an In dangling bond with two As and one O back bonds near the interface between HfO2 and In-terminated InAs(001) (0.3 Å into the InAs from interface 1, the upper cation-terminated (001) face of InAs against HfO2, total charge 0, reaction: among the atoms of In• + HF, a step that breaks As-In and F-H and forms As-H) was studied in HSE (remark: one path at one site in one model; a more direct path may be much lower; not checked against measurements), where its energy of the transition state with respect to the neutral dangling bond plus free HF equals 0.57 eV.